Within r2SCAN meta-GGA, Al2 Fe1 Pt1 [Fm-3m, no. 225] is found to have a lightness (L*) of 81, a CIE a* of -2, a CIE 1976 b* coordinate of 8 and a C*ab of 8.
Within r2SCAN meta-GGA, Co1 Cu1 Zr1 [Cmcm, no. 63] is found to have a lightness (L*) of 82, a CIE a* of -1, a CIE 1976 b* coordinate of 0.00 and a C*ab of 1.
BaIr2Zn [R-3m] was studied in r2SCAN meta-GGA, where its lightness (L*) equals 71, its CIE a* equals 3, its CIE 1976 b* coordinate equals 1 and its C*ab equals 3.
Ca3 Cu2 Zn9 [Immm, no. 71] was studied in r2SCAN meta-GGA, where its lightness (L*) equals 88, its CIE a* equals -1, its CIE 1976 b* coordinate equals 7 and its C*ab equals 7.